Computed values

Ba2PdCu2 [C2/m] was studied in r2SCAN, where its reflection dip wavelength λ_dip equals 480 nm and its reflectivity at the dip wavelength equals 41 %.
BaAlSi5O2N7 [P1, triclinic] was studied in r2SCAN, where its electron effective mass at 13° from [01−1] equals 0.50 m_e, its electron effective mass at 19° from [101] equals 0.57 m_e and its electron effective mass at 18° from [1−1−1] equals 0.78 m_e.
MgIrGa2 [Cmcm, orthorhombic] was studied in r2SCAN, where its computed E_gap equals 0.0 eV.
Within r2SCAN, Cs3ZnSn4 [Pmmn, orthorhombic] is found to have a ⟨q_Bader⟩(Cs) of 0.71 e, a ⟨q_Bader⟩(Zn) of -0.17 e and a ⟨q_Bader⟩(Sn) of -0.49 e.
Within r2SCAN, Sr2Fe2Ge2N [C2/m] is found to have a largest on-site spin moment (sphere-integrated) of 2.49 μ_B.
Hf2Au3 [P4/nmm, tetragonal] was studied in r2SCAN, where its density of states at the Fermi energy including spin-orbit interaction equals 0.27 per eV per atom.
Zr5Al2C3 [R-3m, rhombohedral] was studied in r2SCAN, where its modulus of rigidity (G) equals 107 GPa, its Young's modulus equals 256 GPa, its Poisson's ratio equals 0.20, its ρ equals 5.48 g/cc, its bulk modulus of elasticity equals 141 GPa and its universal anisotropy index (5G_V/GR + KV/KR − 6) equals 0.04.
Within r2SCAN, Bi2NpO6 [Pnnm, orthorhombic] is found to have an energy separation to the next valence band of the same spin of 0.00 eV and an absolute energy difference between the majority- and minority-spin VBMs of 0.28 eV.
Within r2SCAN, YPdIn [P-62m] is found to have a R at λ = 450 nm of 50 %, a R at λ = 550 nm of 49 %, a R at λ = 633 nm of 48 % and a R at λ = 650 nm of 49 %.
Within r2SCAN, CaInGa [C2/m, monoclinic] is found to have a formation energy per atom of -0.5 eV/atom.
Within HSE06, DyMoO4Br [P-1, triclinic] (remark: 4f levels left out) is found to have a computed minimum direct band gap of 3.23 eV.
Within r2SCAN, Pd2Pt9Zn [P4/mmm, tetragonal] is found to have a formation energy per atom of -0.2 eV/atom.
Pd5AgBi [P4/mmm] was studied in r2SCAN, where its n(Bi 6p) per atom summed over filled states equals 3.0 and its bismuth 6p band centre (filled states only, Fermi level at zero) equals -3.77 eV.
C12H17IO3 [P21, monoclinic] was studied in r²SCAN+rVV10 shifted to the HSE06 gap, where its threshold energy for direct absorption of 1 per micrometer equals 4.75 eV, its computed excess of the optical onset over the energy gap equals 0.16 eV, its threshold energy for direct absorption of 10 per micrometer equals 5.51 eV, its coefficient of direct absorption for 589 nm light equals 0.00 per μm and its photovoltaic efficiency limit of a 0.5 μm film from direct optical transitions equals 0.0 %.
Within r²SCAN+U, BaMnO(BO3) [Pnma, orthorhombic] is found to have a μ_0M_s of 0.52 T.
La2Sc3Ga4 [P21/c, monoclinic] was studied in r2SCAN, where its net spin moment equals 0.0 μB/atom.